First-principles data

Compound	Space group	System	Theory	Remark	Result
ScAsTe	Pnma, #62	(010) facet, d_slab = 3.9 Å	DFT-LDA	-	computed band-gap energy 0.00 eV
MgTiTa	P4/nmm, #129	molybdenum substitutional on tantalum, substituted fraction x = 1/8	MS1	doubtful: it includes the strain energy of another functional's geometry	substitutional energy -0.31 eV
Ti5Sb	Cmmm, #65	(010) facet, d_slab = 13.0 Å	HSE06 hybrid DFT	doubtful: it includes the strain energy of another functional's geometry	specific surface energy 2.33 J/m²
Ag5In2Sn2	P-1, #2	(010) facet, d_slab = 5.1 Å	HISS	doubtful: it includes the strain energy of another functional's geometry	specific surface energy 0.54 J/m²
In5PAs4	Imm2	(100) surface, 8.5 Å film	r2SCAN+D3(BJ)	-	electron affinity (EA) 3.95 eV
tetragonal Pt3Al	P4/mbm, #127	sodium substitutional on platinum (site 3 of 3), with 4.17% sodium	r2SCAN meta-GGA	doubtful: the cells may differ in a second way, such as a distortion that only some of them made, so their differences needn't come from the stated change	average of the 12 shortest interatomic distances from the doping site 2.823 angstrom
NaMg2InSe4	I-42m, #121	(100) facet, d_slab = 12.5 Å	r2SCAN+D3(BJ)	-	computed band-gap energy 1.75 eV
BaAs2Te2Se6	P-1, #2	(110) facet, d_slab = 4.3 Å	vdW-DF-cx	-	computed band-gap energy 1.14 eV
TaCoNi	I4mm	(100) surface, 4.7 Å film	DFT (PBEsol)	-	spin polarization near EF -34.94 %; largest single-site spin moment (m_max) 1.089 μB
Ta5WSn2	P-4m2, #115	-	MACE-MPA-0 (machine-learned potential)	-	heat of formation -0.04 eV atom⁻¹
Sc6WSb2	P31m, #157	yttrium substitutional on scandium (11-fold site), substituted fraction x = 1/18	optPBE-vdW	doubtful: it includes the strain energy of another functional's geometry	substitutional energy -0.22 eV
LaIrRhSnP	P4/nmm, #129	(100) facet, d_slab = 8.2 Å	HSE06 hybrid DFT	-	mean density of states in a window of roughly ±0.2 eV centred on EF 0.443 states/eV per atom